[DFT (PBEsol)] Cs2TaOBr4Cl (I4mm) (remark: doubtful): electron effective mass = 1.07 mₑ
[DFT (PBEsol)] Cu3Pd2NiP6 (R-3): V/N = 14.1 Å³ per atom
[DFT (PBEsol)] Fe2MgO3 (C2/m), 4.5 GPa (remark: not the ground state): magnetic moment = 0.00 μB/atom
[rVV10] MoTaS3Te (P3m1), +1% (0001) biaxial strain: lowest Γ-point phonon frequency excluding acoustic modes (imaginary reported as negative) = 22.39 cm^-1